Relaxed structures from a DFT study of the reaction H2O → OH* + H* (dissociative adsorption) on bare monoclinic HfO2(-111)

They can include metastable forms, forms that only their symmetry keeps from distorting, and reference structures, such as a clean host or a free molecule. Many lattices were held, and may come from another functional. Learned potentials proposed many of the starting structures, and made any amorphous part.

A slab (2 H, 36 Hf and 73 O atoms), relaxed in r2SCAN+rVV10 with the first 36 atoms held:
111
Lattice="11.8704 0 0 -4.9449 11.0328 0 0 0 22.5" pbc="T T F"
O 7.924 3.174 6
O 2.319 6.852 6
O -3.286 10.529 6
O 10.59 0.416 6.448
O 4.985 4.093 6.448
O -0.62 7.771 6.448
O 4.385 0.5 6.553
O -1.22 4.177 6.553
O 5.045 7.855 6.553
O 8.164 0.628 6.949
Hf 9.442 2.306 6.904
O 2.559 4.306 6.949
Hf 3.837 5.984 6.904
O -3.046 7.983 6.949
Hf -1.768 9.662 6.904
O 1.771 1.988 7.136
O 8.036 5.665 7.136
O 2.431 9.343 7.136
Hf 3.79 2.556 7.16
Hf -1.815 6.234 7.16
Hf 4.451 9.911 7.16
Hf 6.25 0.095 7.445
Hf 0.579 0.316 7.425
Hf 0.645 3.773 7.445
Hf 6.844 3.994 7.425
Hf 6.91 7.45 7.445
Hf 1.239 7.671 7.425
O 5.826 2.098 7.943
O 0.221 5.776 7.943
O 6.486 9.454 7.943
O -0.571 2.208 8.154
O 5.695 5.886 8.154
O 0.09 9.564 8.154
O 8.513 3.06 8.492
O 2.908 6.738 8.492
O -2.697 10.416 8.492
O 3.74 2.893 9.13
O -1.863 6.577 9.129
O 4.385 10.251 9.135
O 6.641 0.173 9.507
O 1.031 3.865 9.498
O 7.296 7.544 9.495
O 0.223 0.268 9.733
O 6.487 3.941 9.737
O 0.899 7.626 9.725
Hf 5.509 2.021 10.041
Hf -0.121 5.697 10.026
Hf 6.141 9.388 10.018
O 4.222 0.426 10.201
O -1.393 4.113 10.191
O 4.873 7.779 10.182
Hf -0.294 2.262 10.308
Hf 5.983 5.923 10.27
Hf 0.366 9.602 10.27
Hf 8.526 3.525 10.505
Hf 2.941 7.195 10.477
Hf -2.683 10.906 10.489
O 9.643 1.67 10.561
O 4.042 5.345 10.595
O -1.568 9.037 10.563
Hf 2.759 3.74 10.738
Hf -2.836 7.446 10.73
Hf 8.365 0.115 10.775
O 1.746 1.845 11.047
O 8.03 5.529 11.029
O 2.428 9.18 11.062
O 7.23 1.922 11.297
O 1.615 5.603 11.278
O -3.986 9.287 11.273
O 4.476 2.837 11.629
O -1.061 6.598 11.626
O 5.157 10.217 11.626
O -0.28 2.753 12.315
O 6.033 6.442 12.27
O 0.419 10.044 12.31
O 8.846 3.598 12.581
O 3.203 7.26 12.608
O -2.332 10.911 12.588
O 2.429 3.691 12.835
O -3.145 7.376 12.82
O 3.04 11.01 12.873
Hf 2.177 9.082 13.218
Hf 7.701 5.445 13.291
Hf 1.985 5.675 13.332
Hf -3.571 9.357 13.327
Hf 1.326 1.846 13.376
O 6.428 3.814 13.434
Hf 7.676 2.058 13.479
O 0.274 0.088 13.617
Hf 4.467 3.223 13.581
Hf -1.112 6.908 13.592
Hf 5.17 10.527 13.582
O 0.919 7.508 13.749
O 0.079 5.165 13.825
Hf -0.605 10.894 13.789
O 9.701 1.445 13.917
O 5.709 1.459 13.873
Hf 5.11 7.113 13.884
O 6.411 8.79 13.872
Hf -1.33 3.458 13.982
O 3.87 5.286 14.209
O 3.252 1.672 14.29
O -2.324 5.442 14.3
O -1.691 9.014 14.252
O 3.937 8.985 14.318
O 0.293 2.639 14.82
O 6.609 6.203 14.769
O 0.998 9.962 14.873
O 8.534 3.088 15.164
H 0.749 9.23 15.447
H 8.103 3.818 15.624
